Simulation summary

## the reaction (CH3)2NNH2* → CH3N(CH2)NH2* + H* on Ru(0001) precovered with 11.8 F per nm², 1.02 nm² cell
optB88-vdW//rev-vdW-DF2 results
remark: the same calculation in rev-vdW-DF2 missed its lab check on clean surfaces' barriers; the barrier may be too high, as the path starts above the reactants' lowest state; any barrier to entering the layer is left out
apparent activation energy relative to the gas-phase reactant: -1.29 eV

## the reaction Mo(CH2CHCH2)Cp(CO)2* → Mo(cyclo[CCHCHCHCH])(CH2CHCH2)(CO)2* + H* on Mo(321) precovered with 10.8 O per nm², 1.67 nm² cell
r2SCAN+rVV10//rev-vdW-DF2 results
remark: the same calculation in rev-vdW-DF2 missed its lab check on clean surfaces' barriers; the barrier may be far too high, as the path may not begin at the reactant's lowest pose; any barrier to entering the layer is left out
apparent activation energy relative to the gas-phase reactant: -0.20 eV

## reaction Rh(C2H4)2(Cp)* → Rh(C2H4)(Cp)* + C2H4* on Rh(100)
optB88-vdW//rev-vdW-DF2 results
remark: the same calculation in rev-vdW-DF2 missed its lab check; an earlier saddle may be higher
apparent activation energy relative to the gas-phase reactant: -3.22 eV

## hydrogen loss from adsorbed HCOOH (HCOOH* → HCOO* + H*) on the Ir(211) slab carrying 1.6 preadsorbed C5H4Me groups per nm², A = 1.82 nm²
rev-vdW-DF2 results
remark: this method missed its lab check on clean surfaces' barriers; any barrier to entering the layer is left out
apparent activation energy relative to the gas-phase reactant: -0.91 eV